With transition-state theory on r²SCAN+rVV10 (no better than guessing on published processes), we obtain for the initial uptake of (cyclopentadienyl)tris(dimethylamido)hafnium after the inhibitor methanesulfonic acid (100 Pa; a full layer wherever it stays) on pristine Cu(111) compared to a-SiO₂ with a surface OH density of 4.1 per nm² (precursor partial pressure 10 Pa) (remark: this method missed its lab check on sticking probabilities; first steps on ideal surfaces, not a film's selectivity; one patch of a glass that a learned potential made; the limits are for a further step that takes 1 s or no time; the slab has a lower form; this approach missed its lab check on selectivity; uptake on Cu(111) is rough; uptake on SiO2 is rough) a lower limit of log10 of the uptake rate on Cu(111) over that on SiO2 (150 °C) of -0.7, a lower limit of log10 of the uptake rate on Cu(111) over that on SiO2 (250 °C) of -0.1, a upper limit of log10 of the uptake rate on Cu(111) over that on SiO2 (150 °C) of 9.6 and a upper limit of log10 of the uptake rate on Cu(111) over that on SiO2 (250 °C) of 8.2.